Within r2SCAN meta-GGA, the (100) surface of CaPb15Te16 in Im-3m is found to have a surface energy of 0.22 J/m².

Within r2SCAN meta-GGA, Sr2VCl6 in P321, no. 150 (remark: the magnetic order is undecided) is found to have a magnetic moment of 0.11 μB per atom.

Sr2CoNbO6 in Fm-3m, no. 225 was studied in r²SCAN+U, harmonic, where its lowest optical phonon at Γ (negative if imaginary) by r2SCAN+U equals 43 cm⁻¹, its highest phonon at Γ without the LO shift by r2SCAN+U equals 845 cm⁻¹, its lowest phonon among the waves that double the cell (negative if imaginary) by r2SCAN+U equals 86 cm⁻¹, its most imaginary phonon (negative, or 0 if there is none) by r2SCAN+U equals 0 cm⁻¹, its top of the phonon spectrum by r2SCAN+U equals 847 cm⁻¹ and its mean phonon frequency by r2SCAN+U equals 347 cm⁻¹.

NaTbSi2O6 in P-1, no. 2 was studied in HSE06 hybrid DFT (remark: 4f levels left out), where its computed band gap equals 6.02 eV.

Sc6As2S in C2/m was studied in r2SCAN meta-GGA, where its shear modulus equals 52 GPa and its Young's modulus equals 129 GPa.

2H-SiC in P63mc was studied in r²SCAN+rVV10, where its computed band gap equals 2.60 eV. In experiments on SiC (P63mc), the band gap is 3.3 eV (2H).

Within r2SCAN meta-GGA, the SrCu6Si2 (001) surface in P4/mmm, no. 123 is found to have a surface energy of 1.14 J/m².

Na2SiTeO6 in R3, no. 146 was studied in r2SCAN meta-GGA, where its shear modulus equals 56 GPa and its Young's modulus equals 143 GPa.

TlBS2 in R-3m, no. 166 was studied in HSE06 hybrid DFT, where its computed band gap equals 2.48 eV.

NbPdGe in Pnma, no. 62 was studied in r²SCAN+rVV10, where its density equals 9.58 g/cm³, its energy above competing phases equals 11 meV/atom, its cohesive energy equals 5.63 eV/atom and its states at Fermi level equals 0.56 per eV per atom.

Within r2SCAN meta-GGA, the ordered Cs2HgI0.875Br3Cl0.125 (001) surface in Cm, no. 8 is found to have a surface energy of 0.07 J/m².

perovskite CaIrO3 (element: Ir) was studied in r2SCAN meta-GGA, where its range of the isomer shifts of ¹⁹³Ir's sites equals 0.00 mm/s.